MgAu6Zn12 (R-3, No. 148) by DFT (r2SCAN) -> mean Bader basin volume (Mg) 5.2 Å³, mean Bader basin volume (Au) 21.8 Å³, mean Bader basin volume (Zn) 13.8 Å³
C8H24AlGe2P (P-1) by r²SCAN+rVV10 -> mean Bader basin volume (Al) 5.7 Å³, mean Bader basin volume (Ge) 13.1 Å³, mean Bader basin volume (C) 14.0 Å³, mean Bader basin volume (P) 31.6 Å³, mean Bader basin volume (H) 7.3 Å³
Pd8CuGe2 (Immm, No. 71) by DFT (r2SCAN) -> mean Bader basin volume (Pd) 15.8 Å³, mean Bader basin volume (Cu) 11.3 Å³, mean Bader basin volume (Ge) 12.6 Å³
PbFePuO6 (P-31c, No. 163) by r²SCAN+U -> mean Bader basin volume (Pb) 21.7 Å³, mean Bader basin volume (Fe) 7.8 Å³, mean Bader basin volume (Pu) 13.2 Å³, mean Bader basin volume (O) 15.0 Å³